Calculated properties

Task: estimate the GGA-PBEsol result for cobalt replacing magnesium in post-perovskite magnesium metagermanate (space group Cmcm, no. 63) (sublattice concentration 1/6).
Answer: net spin moment of the cell 3 μB and largest spin moment on one atom 2.471 μB

Q: What does TASK give for a neutral vacancy on the carbon sublattice in RbLaSiC4N8 (space group I-4, no. 82) (30-atom supercell)?
A: The net spin moment of the cell is 2 μB and the largest spin moment on one atom is 0.953 μB.